formula, space group, system, functional, remark, result
triclinic tantalum tin selenide Ta2Sn3Se10, "P-1, triclinic", "neutral selenium-site vacancy (site 2 of 5), supercell of 30 atoms", r2SCAN, "doubtful: the average over energy may be far from the value at the Fermi level itself, and can even change the other way", density of electronic states g(E) within roughly 0.4 eV on either side of the Fermi level 0.204 states/eV per atom
tetragonal lanthanum hafnium rhodium germanide La2HfRh4Ge3, "P-4m2, tetragonal", "neutral rhodium-site vacancy (site 2 of 3), supercell of 30 atoms", r2SCAN, -, density of electronic states g(E) within roughly 0.4 eV on either side of the Fermi level 0.589 states/eV per atom
monoclinic magnesium tin mercury telluride MgSn2HgTe4, "P2/m, monoclinic", "neutral tin-site vacancy (site 2 of 2), supercell of 32 atoms", AM05, -, density of electronic states g(E) within roughly 0.4 eV on either side of the Fermi level 0.286 states/eV per atom
triclinic Fe4PdNi7 intermetallic, "P-1, triclinic", "neutral palladium-on-iron antisite (next to 3 Fe, 8 Ni and 1 Pd), supercell of 24 atoms", r2SCAN+rVV10, -, density of electronic states g(E) within roughly 0.4 eV on either side of the Fermi level 0.785 states/eV per atom; spin polarization near the Fermi level -64.85 %; M_tot per cell 32.09 Bohr magnetons; largest atomic spin magnetic moment 3.150 Bohr magnetons
tetragonal CaNb2Ir2 intermetallic, "I4/mmm, tetragonal", "manganese substituting for iridium, 1 of 10 replaced", HSE06, -, density of electronic states g(E) within roughly 0.4 eV on either side of the Fermi level 0.373 states/eV per atom
tetragonal BaAgAl3 intermetallic, "I4mm, tetragonal", "neutral aluminum-site vacancy (4-fold site), supercell of 25 atoms", HISS, -, density of electronic states g(E) within roughly 0.4 eV on either side of the Fermi level 0.326 states/eV per atom
NbRu2Al, Fm-3m, "Cd substituting for Al, 1 in 8", mBEEF, -, density of electronic states g(E) within roughly 0.4 eV on either side of the Fermi level 0.226 states/eV per atom
MgIr2, P63/mmc, "neutral Ir vacancy (6-fold site), 36-atom cell", HSE06, -, density of electronic states g(E) within roughly 0.4 eV on either side of the Fermi level 0.516 states/eV per atom